At the ωB97M-V/SMD//B3LYP-D4 level, the aqueous oxidation of the Ge-Si bond of Ge(OH)F2-SiH3 (a cluster model of SiGe) by peracetic acid (3 further explicit waters, etchant at 1 mol/L, multistep oxidation) (remark: this method missed its lab check; no saddle was found, so a constrained structure stands in for it) shows an electronic energy of the first transition state relative to the separated reactants (Si-O forms, Ge-Si breaks and 2 H transfers) of -14.8 kJ/mol.
According to ωB97M-V/SMD//B3LYP-D4, low-k OSG Si-C scission by 2 HF (aqueous, cluster model Si(OH)F2-CH3) (associative mechanism, 3 additional explicit waters, preformed etchant complex at 1 mol/L) (remark: this method missed its lab check; a structure keeps a stray imaginary mode) has an electronic energy of the first transition state relative to the separated reactants (2 Si-F bonds form and 3 H transfers) of 72.0 kJ/mol.
At the ωB97M-V/SMD//B3LYP-D4 level, the aqueous cleavage of the Ge-S bond of Ge(OH)3-SGeH3 (a cluster model of sulfur-passivated germanium) by HF (extra explicit waters: 3, etchant: 1 M, mechanism: associative) (remark: this method missed its lab check) shows an electronic energy of the first transition state (Ge–F bond formation with hydrogen transfer) with respect to the isolated reactants of -11.3 kJ/mol, an electronic energy of intermediate 1 (adduct) referenced to the infinitely separated reactants of -40.8 kJ/mol, a ΔE(TS2, H transfer) relative to separated reactants of 13.4 kJ/mol and an electronic energy of the addition intermediate Int2 relative to the separated-reactant asymptote of 3.8 kJ/mol.
According to ωB97M-V/SMD//B3LYP-D4, the aqueous cleavage of the Ge-O bond of GeF3-OSi(OH)3 (a cluster model of a silicate of Ge) by HF with H3O⁺ (3 further explicit waters, etchant at 1 mol/L, its parts already together, associative path) (remark: this method missed its lab check; no saddle was found, so a constrained structure stands in for it) has an electronic energy of the first transition state (Ge–F bond formation with hydrogen transfer) with respect to the isolated reactants of -45.6 kJ/mol.